DFT (r2SCAN) predicts that ZnRh3Mo2 (No. 123) has a Mo-4d N(EF) per eV per Mo atom of 0.72, a Rh-4d N(EF) per eV per Rh atom of 0.45 and a Zn-3d N(EF) per eV per Zn atom of 0.014.
DFT (r2SCAN) predicts that GaMn5Ti6 (No. 71) has a Ti-3d N(EF) per eV per Ti atom of 0.79, a Mn-3d N(EF) per eV per Mn atom of 0.86, a Ga-4s N(EF) per eV per Ga atom of 0.051 and a Ga-4p N(EF) per eV per Ga atom of 0.29.
DFT (r2SCAN) gives Pt7LaSb2P2 (No. 139) a La-5d N(EF) per eV per La atom of 0.20, a La-4f N(EF) per eV per La atom of 0.031, a Pt-5d N(EF) per eV per Pt atom of 0.21, a Sb-5s N(EF) per eV per Sb atom of 0.077, a Sb-5p N(EF) per eV per Sb atom of 0.44 and a P-3p N(EF) per eV per P atom of 0.32.
DFT (r2SCAN) predicts that AuNi6Cr (No. 123) has a Cr-3d N(EF) per eV per Cr atom of 1.33, a Ni-3d N(EF) per eV per Ni atom of 0.86 and an Au-5d N(EF) per eV per Au atom of 0.19.
DFT (r2SCAN) predicts that Sn4CuPt3Ba2 (No. 115) has a Ba-5d N(EF) per eV per Ba atom of 0.52, a Pt-5d N(EF) per eV per Pt atom of 0.26, a Cu-3d N(EF) per eV per Cu atom of 0.13, a Sn-5s N(EF) per eV per Sn atom of 0.044 and a Sn-5p N(EF) per eV per Sn atom of 0.54.
DFT (r2SCAN) predicts that Mg8LaCa3 (No. 160) has a Ca-3d N(EF) per eV per Ca atom of 0.73, a La-5d N(EF) per eV per La atom of 1.54 and a La-4f N(EF) per eV per La atom of 0.13.
DFT (r2SCAN) gives Ta4WS8 (P63/mmc) a W-5d N(EF) per eV per W atom of 0.30, a Ta-5d N(EF) per eV per Ta atom of 0.067 and a S-3p N(EF) per eV per S atom of 0.029.
DFT (r2SCAN) predicts that Mg2Ca2GeSi (No. 187) has a Ca-3d N(EF) per eV per Ca atom of 0.14, a Ge-4s N(EF) per eV per Ge atom of 0.005, a Ge-4p N(EF) per eV per Ge atom of 0.084 and a Si-3p N(EF) per eV per Si atom of 0.085.
DFT (r2SCAN) predicts that Sr2PdCu3Ge4 (P-4m2) has a Sr-4d N(EF) per eV per Sr atom of 0.42, a Pd-4d N(EF) per eV per Pd atom of 0.37, a Cu-3d N(EF) per eV per Cu atom of 0.15, a Ge-4s N(EF) per eV per Ge atom of 0.067 and a Ge-4p N(EF) per eV per Ge atom of 0.53.
DFT (r2SCAN) predicts that LiBa4Y2Cu5O14 (Fmm2) has a Ba-5d N(EF) per eV per Ba atom of 0.017, an Y-4d N(EF) per eV per Y atom of 0.005, a Cu-3d N(EF) per eV per Cu atom of 0.27 and an O-2p N(EF) per eV per O atom of 0.23.
DFT (r2SCAN) gives Hf4C2SeS (P-6m2) a Hf-5d N(EF) per eV per Hf atom of 0.24, a C-2p N(EF) per eV per C atom of 0.026, a Se-4p N(EF) per eV per Se atom of 0.023 and a S-3p N(EF) per eV per S atom of 0.020.
DFT (r2SCAN) gives GaRh3Ca2 (No. 166) a Ca-3d N(EF) per eV per Ca atom of 0.12, a Rh-4d N(EF) per eV per Rh atom of 0.54, a Ga-4s N(EF) per eV per Ga atom of 0.042 and a Ga-4p N(EF) per eV per Ga atom of 0.28.
DFT (r2SCAN) gives Rh3Ti2Zr (No. 123) a Zr-4d N(EF) per eV per Zr atom of 0.94, a Ti-3d N(EF) per eV per Ti atom of 0.73 and a Rh-4d N(EF) per eV per Rh atom of 0.44.
r2SCAN+rVV10 predicts that Y6Si2Te3S (No. 12) has an Y-4d N(EF) per eV per Y atom of 0.54, a Si-3p N(EF) per eV per Si atom of 0.10, a Te-5s N(EF) per eV per Te atom of 0.002, a Te-5p N(EF) per eV per Te atom of 0.078 and a S-3p N(EF) per eV per S atom of 0.043.
DFT (r2SCAN) gives Al2Ga4Zn3 (No. 156) a Zn-3d N(EF) per eV per Zn atom of 0.010, a Ga-4s N(EF) per eV per Ga atom of 0.12, a Ga-4p N(EF) per eV per Ga atom of 0.29 and an Al-3p N(EF) per eV per Al atom of 0.29.
r2SCAN+rVV10 predicts that La4AuAsTe2 (P2/m) has a Te-5p N(EF) per eV per Te atom of 0.098.
DFT (r2SCAN) predicts that AlZn2Ca (No. 63) has a Ca-3d N(EF) per eV per Ca atom of 0.44, a Zn-3d N(EF) per eV per Zn atom of 0.010 and an Al-3p N(EF) per eV per Al atom of 0.56.
DFT (r2SCAN) predicts that CuPtPd (No. 107) has a Pd-4d N(EF) per eV per Pd atom of 1.28, a Pt-5d N(EF) per eV per Pt atom of 1.34 and a Cu-3d N(EF) per eV per Cu atom of 0.58.
DFT (r2SCAN) predicts that Ca8In2Ge (C2/m) has a Ca-3d N(EF) per eV per Ca atom of 0.34, an In-5s N(EF) per eV per In atom of 0.014, an In-5p N(EF) per eV per In atom of 0.16, a Ge-4s N(EF) per eV per Ge atom of 0.018 and a Ge-4p N(EF) per eV per Ge atom of 0.14.
DFT (r2SCAN) predicts that Y12Cr5C15 (P-62m) has an Y-4d N(EF) per eV per Y atom of 0.27, a Cr-3d N(EF) per eV per Cr atom of 0.19 and a C-2p N(EF) per eV per C atom of 0.12.
DFT (r2SCAN) predicts that MgPd4Pt4 (I4/mmm) has a Pd-4d N(EF) per eV per Pd atom of 1.00 and a Pt-5d N(EF) per eV per Pt atom of 1.20.
DFT (r2SCAN) predicts that Sc2Rh4GeSi (Amm2) has a Sc-3d N(EF) per eV per Sc atom of 0.38, a Rh-4d N(EF) per eV per Rh atom of 0.44, a Ge-4s N(EF) per eV per Ge atom of 0.040, a Ge-4p N(EF) per eV per Ge atom of 0.25 and a Si-3p N(EF) per eV per Si atom of 0.24.
DFT (r2SCAN) gives Sc3Al5 (Pnma) a Sc-3d N(EF) per eV per Sc atom of 0.77 and an Al-3p N(EF) per eV per Al atom of 0.26.
DFT (r2SCAN) predicts that Ti4ZnN3 (No. 194) has a Zn-3d N(EF) per eV per Zn atom of 0.034, a Ti-3d N(EF) per eV per Ti atom of 0.90 and a N-2p N(EF) per eV per N atom of 0.069.